Computed values

| Crystal | Symmetry | System | Functional | Remark | Result |
|---|---|---|---|---|---|
| bare Mo(100) slab | - | recoil ejection of Mo from the surface, Mo PKA (outermost, 9 Mo–Mo bonds to the surface), E_PKA = 6.766 eV at 0° to the outward normal, 0.79 nm² cell, 0 K, 1 trajectory | r2SCAN molecular dynamics | - | kinetic energy of the Mo along the normal (at 15.36 fs) 5.59 eV; kinetic energy of the Mo along the normal (at 32.39 fs) 4.26 eV; kinetic energy of the Mo along the normal (at 48.56 fs) 3.27 eV; kinetic energy of the Mo along the normal (at 71.17 fs) 2.29 eV; kinetic energy of the Mo along the normal (at 98.31 fs) 1.53 eV; kinetic energy of the Mo along the normal (at 125.39 fs) 1.07 eV |
| Ge | Fd-3m | S on Ge's site at the Lomer edge dislocation, Burgers vector 1/2⟨110⟩, line along ⟨110⟩, glide plane (001), core structure: 5/7 ring, one defect per 16.1 Å of line | r2SCAN | the crystal between the cell's cores is strongly sheared | distance from S to its nearest atom (in the bulk, charge +2) 2.53 Å; Löwdin charge of S (in the bulk, charge +2) -0.06 e |
| OH-terminated m-ZrO2(-111) (4.5 bridging OH nm⁻²) | - | In atom (bonded to 3 C, and to O of the surface) of intact adsorbed InMe3, coverage = 0.75/nm2 | PBEsol ΔSCF on r2SCAN+rVV10 geometries | not checked against measurements; a bond of the surface opens | core-level In 3d5/2 binding-energy shift (relative to In bonded to 3 C in gaseous InMe3) -2.04 eV |
| interstitial Ti atom in a-SiOₓ (x = 1.5) | - | EF = (E_VBM + E_CBM)/2 | r2SCAN | not checked against measurements; the glass is a bond-switching model; charge or spin leaves the guest in some cells | most stable charge state 1 e |
| one Re atom on a free-standing octahedral (1T) TiS2 monolayer missing one S atom from its upper face | - | at the energy maximum along the penetration reaction coordinate | r2SCAN+rVV10 | - | deformation energy of the sheet 4.00 eV |
| In-Ga-Zn oxide (amorphous, 1:2:1 metal atomic ratio) | - | Ga atom (bonded to 5 O at 1.85 to 2.14 Å), quenched structure 6, no defects | HSE06 on r2SCAN geometries | such values missed their lab check; a learned potential made the glass | quadrupole coupling C_Q of ⁷¹Ga 17.7 MHz |
| AlGa3P4 | P-43m, No. 215 | tin on the aluminum site, ordered alloy | HSE06 | a further charge may be stable; this method missed its lab check | highest stable charge 1 e; lowest stable charge 0.00 e |
| the aqueous cleavage of the Si-O bond of SiF3-OGa(OH)2(H2O) (a cluster model of a silicate of Ga) by acid hydrolysis with H3O⁺ | - | 3 further explicit waters, etchant at 1 mol/L, associative path | PBE0-D3(BJ)/SMD//B3LYP-D4 | this method missed its lab check; includes the metal's uptake of water; the metal may hold too few waters; forms with a further bridge, which can be much lower, were left out | Gibbs energy of the reactant complex relative to the separated reactants (25 °C) -13.1 kJ/mol; Gibbs energy of the first transition state relative to the separated reactants (Si-O forms, 25 °C) 21.8 kJ/mol; Gibbs energy of the first intermediate relative to the separated reactants (adduct, 25 °C) 18.3 kJ/mol; Gibbs energy of the second intermediate relative to the separated reactants (adduct, 25 °C) 4.7 kJ/mol; Gibbs energy of the third transition state relative to the separated reactants (2 H transfers, 25 °C) 24.1 kJ/mol; Gibbs energy of the third intermediate relative to the separated reactants (adduct, 25 °C) 9.0 kJ/mol |